First-principles data

formula  symmetry  functional  volume [Å³ per atom]
La4Sc  I4/mmm  r2SCAN meta-GGA  34